r²SCAN predicts that ZnHgSeTe (space group Cm) has a heat of formation of -0.4 eV/atom.
r²SCAN gives CsH2I (space group No. 59) (remark: doubtful: it includes the strain energy of another functional's geometry) a heat of formation of -0.9 eV/atom.
SevenNet-l3i5 (machine-learned potential) predicts that CuIr2Ta (space group No. 123) has a heat of formation of -0.4 eV/atom.
HSE06+D3(BJ) predicts that 2Ha-tantalum diselenide (ε_[1-100] = +0.8%, uniaxial) has a lowest ω_opt(Γ) (< 0 if imaginary) of 21.73 cm⁻¹.
HSE06 gives Al5Ru (space group No. 189) (remark: without LO-TO splitting) a highest phonon wavenumber at q = 0 (without LO–TO splitting) of 412 cm⁻¹.
r2SCAN+SOC predicts that HfZr2As4 (space group I-42d) has a cell volume per atom of 19 A^3/atom.
PBEsol predicts that Mg2CdZn3O6 (space group P3m1) has a K0 of 168 GPa.
PBEsol gives RhSrGe3 (space group No. 107) an average DOS within approximately ±0.2 eV of the Fermi level of 0.349 states/eV per atom, a Hill-averaged shear modulus GH of 40.90 GPa, an aggregate Young's modulus Y (VRH) of 106.7 GPa, a C11 of 143.4 GPa, a C12 of 55.01 GPa and a C13 of 67.36 GPa.
r²SCAN gives Ag3Cd2Sr (space group No. 191) a heat of formation of -0.2 eV/atom.
vdW-DF2 gives LuSbO4 (space group No. 88) (remark: doubtful) a hole conductivity effective mass (directional harmonic mean) of 4.769 m_0.
HSE06 predicts that Mg3CdZn4Se8 (space group P3m1) has a computed lowest direct band-gap energy E_dir of 2.127 eV.
r²SCAN predicts that Be3MgSeTe3 (space group R3m) (-0.8% uniaxial strain along [0001]) has a cell volume per atom of 24 A^3/atom.
HSE06 gives Hg3BeS4 (space group No. 121) ((001) in-plane biaxial strain of -0.5%) (remark: without LO-TO splitting) a highest phonon wavenumber at q = 0 (without LO–TO splitting) of 498 cm⁻¹.
vdW-DF3-opt2 gives 3R-niobium diselenide a computed energy band gap of 0.0 eV. When NbSe2 (2H, P63/mmc) is measured, the band gap is 0 eV (a metal, no gap).
HSE06 predicts that Bi2AgK2Rb3 (space group No. 166) has a computed energy band gap of 0.7 eV.
MGGAC gives CuAgLaY (space group No. 216) (remark: doubtful) a Fermi-surface average of vF of 3.594 10⁵ m/s.